DFT results

ωB97M-V//ωB97X-D3(BJ) predicts that the gas-phase dissociative electron attachment e⁻ + AlH2(NEtMe) → AlH(NEtMe) + H⁻ (remark: not checked against measurements) has a thermochemical threshold energy at 0 K of 2.97 eV.
r2SCAN+rVV10//PBE0-D3(BJ) predicts that the gas-phase reaction Ni(Me-amd)2 → NiH(Me-amd) + CH3NC(CH3)NCH2 (Me-amd: N,N'-dimethylacetamidinate) (remark: not checked against measurements; a ground state's spin is unsure) has a reaction enthalpy at 298 K of 286.5 kJ/mol.
DD-RSH-CAM predicts that interstitial O in alpha-Si3N4 (P31c) (remark: this charge state isn't settled) has a distance from the O atom to its nearest neighbour, N (charge +2) of 1.19 Å.
HSE06 on r2SCAN+rVV10 geometries gives wurtzite Al0.75Sc0.25N with Mg on 12.5% of the cation sites and compensating vacancies on 4.17% of the N sites (no applied stress, one quasirandom Al30Sc12Mg6N46 supercell, lowest-energy route found for polarity inversion of 48 f.u., path unconstrained) a calculated band gap (at the transition state) of 1.64 eV.
ωB97M-V//r2SCAN+rVV10 gives ZnEt2 adsorbed on bare amorphous InGaZnO4 (molecularly adsorbed at 0.86 per nm²) (remark: not checked against measurements; one small patch, and a learned potential made the glass; at best metastable, as a reacted form is lower in r2SCAN+rVV10) an adsorption energy (negative if bound) of -1.65 eV.
optB88-vdW//rev-vdW-DF2 gives the decomposition of surface-bound C2H5 to surface-bound C2H4 and hydrogen adatom on Rh(111) (remark: the same calculation in rev-vdW-DF2 missed its lab check) an activation barrier from the adsorbed reactant of 0.48 eV.
a mean-field microkinetic model on rev-vdW-DF2 (worse than guessing on published processes) gives a thermal ALD NiAl film deposited by pulsing Ni(Me-amd)2 first, AlI3 second and H2 third onto NiAl(110) terminated by both Al and Ni (doses: 10 Pa for 2 s then 100 Pa for 10 s then 100 Pa for 10 s, with 5 s purges, Me-amd: N,N'-dimethylacetamidinate) (remark: this model missed its lab check; growth from the precursor alone may be false; the precursor already loosens a ligand as it lands; the model has no sink for the precursor's carbon, so any that stays limits growth; by-products leave only because the model's crowding weakens their binding; unlimited, CVD-like growth from an endless supply of gas, off the film's composition, with solid C favoured) a net Al growth per cycle (200 °C) of 0.049 atoms/nm², a net Ni growth per cycle (200 °C) of 510 atoms/nm², a net Al growth per cycle (300 °C) of 5.4 atoms/nm², a net Ni growth per cycle (300 °C) of 8400 atoms/nm², a net Al growth per cycle (400 °C) of 160 atoms/nm² and a net Ni growth per cycle (400 °C) of 6400 atoms/nm².
transition-state theory on optB88-vdW//r2SCAN+rVV10 predicts that the reaction [C5H13O2Si]* + Ru(tmm)(CO)3 → [C5H13O2Si]Ru(tmm)(CO)2* + CO (Ru(tmm)(CO)3 = tricarbonyl(trimethylenemethane)ruthenium) at a full inhibitor layer of trimethoxy(propyl)silane (bound by Si(nPr)(OMe)3 + H* → SiC5H13O2* + CH4O; 2.8 per nm²) on amorphous SiO2 with 4.1 OH per nm² (1.45 nm² cell, gas at 10 Pa) (remark: not checked against measurements; one patch of a glass that a learned potential made; the separated products may be too high; the slab has a lower form; with estimated vibrations) has a Arrhenius activation energy of desorption of the gaseous product (250 °C) of 0.23 eV and a log10 of the rate constant of desorption of the gaseous product in s⁻¹ (250 °C) of 11.2.